Computed values

| Crystal | Space group | Case | Theory | Remark | Result |
|---|---|---|---|---|---|
| a Si dangling bond (backed by three Si) with N in place of the Si near the interface of Si2N2O on Si(001) | - | 1.0 Å into the Si from interface 2 | TASK | one site in one model; one charge is only metastable; the same calculation in HSE06 missed its lab check | (0/-1) charge transition level above the Si VBM 1.09 eV; (-1/-2) charge transition level above the Si VBM 1.27 eV |
| monoclinic HfO2 | P21/c | In on Hf's site next to interstitial Cu, charge -1, spin 1/2, about C1 symmetry, nucleus: Cu with 3 O at 1.96 to 2.27 Å, 1 In at 2.58 Å and 3 Hf at 2.58 to 2.76 Å, part of the defect and with the most spin | DD-PBE0 on HSE06 geometries | this charge is never the stable one | spin-up minus spin-down electron count in the atom's Voronoi cell 0.264 electrons |
| adsorbate-free amorphous Al2O3 | - | one impact of a neutral 15 eV Ar atom, normal impact, 0.1 Å off the highest Al site, straight-line path 0.10 Å from an Al 0.5 Å beneath the top and 1.69 Å from an O at the top, slab temperature 0 K | r2SCAN molecular dynamics | the total energy wasn't well conserved; one trajectory, not a mean; a learned potential made the glass | largest kinetic energy acquired by a recoiling Al atom of the target 8.23 eV; largest kinetic energy acquired by a recoiling O atom of the target 2.27 eV |
| t-ZrO2 (101) slab in vacuum (P42/nmc, 6 cation layers) | - | H2O adsorbed on both surfaces at 2 per 45 Å² each, indexed to lattice parameters 3.6, 3.6 and 5.2 Å | PBEsol on r2SCAN+rVV10 geometries | not checked against measurements; sensitive to the arrangement of H | vacuum-level difference ΔE_vac between the two sides (absolute value) 0.00 eV |